Simulation summary

* L12 Pd3Sn [Pm-3m], r2SCAN-optimized geometry: LAK + Boltzmann transport with a constant relaxation time (remark: the same calculation in r2SCAN missed its lab check on Hall coefficients for a constant mean free path) ordinary R_H at 295 K (low-field limit, negative if electron-like) 25.5 ×10⁻¹⁰ m³/C
* gas-phase formation of MoHF5 and Al(CH3)2F from MoF6 and AlH(CH3)2 via ligand exchange: PBE0-D3(BJ)//ωB97X-D3(BJ) (remark: not checked against measurements) ΔH_TS (298 K, singlet, step 2 of 2, vs. separated reactants) -109.8 kJ/mol
* a-InGaZnO4 model prepared by cooling at 3 K/ps, O atom (bonded to 1 In, 1 Ga and 1 Zn; 2.88 Å from the defect) at an O vacancy (charge 0; the missing O was bonded to 1 In, 1 Ga and 2 Zn; nearest metals Zn at 1.7 Å, Ga at 1.8 Å, Zn at 2.3 Å, In at 2.4 Å and Zn at 2.9 Å): HSE06 on r2SCAN geometries (remark: such values missed their lab check; a learned potential made the glass; the sign means little, as η is near 1) ¹⁷O quadrupole coupling constant (C_Q) 4.77 MHz
* w-Al0.67Sc0.33N:Lu with Lu at 8.33% of cation sites, zero stress, one Al28Sc16Lu4N48 special quasirandom structure (SQS), single-domain: r2SCAN+rVV10 (remark: this method missed its lab check) piezoelectric strain constant d33 29.5 pm/V, piezoelectric strain constant d31 -10.8 pm/V, piezoelectric strain constant d15 -2.4 pm/V, film piezoelectric modulus d33,f under substrate clamping, along c 14.03 pm/V